Compound  Symmetry  Method  Total magnetic moment per atom [μB per atom]
CdInPSe  Pmn2_1  r2SCAN  0.00